DFT results

* Si(111) surface with each topmost Si atom bonded to one H atom, etch step (*Si)Ge(OH)3 + HF(g) → *SiH + GeF(OH)3(g) (HF breaking the last Ge-Si back bond), computational cell spanning 1.15 nm² in the surface plane: r²SCAN+rVV10 dipole change Δμ per cell along the outward surface normal (TS minus starting surface) -0.16 e Å, Hirshfeld charge on the reacting Si atom at the transition state 0.04 e, Hirshfeld charge on the reacting Ge atom at the transition state 0.54 e, Hirshfeld charge on the reacting F atom at the transition state -0.23 e, Hirshfeld charge on the reacting H atom at the transition state 0.01 e, Δμ⊥ per cell (outward positive, post-step minus pre-step surface, any gas product gone) 0.07 e Å
* cobalt silicide CoSi2 [Fm-3m], freestanding (100) thin film (t = 1.24 nm), 9 atomic layers, Si-terminated on both sides, ordered N adlayer of 7.1 atoms/nm² on the top surface, T = 300 K, transport along [011]: PBEsol on rescaled r²SCAN geometries (remark: not checked against measurements) ballistic conductance per unit width G/W 8.92 G₀/nm, ballistic Landauer conductance per cross-sectional area G/A 0.557 ×10¹⁵ S/m², area-normalized ballistic conductance relative to bulk 0.693, conductivity normalised by its bulk value at the same constant τ 0.590, ballistic conductance normalized to the clean-film value in the same crystallographic direction 0.646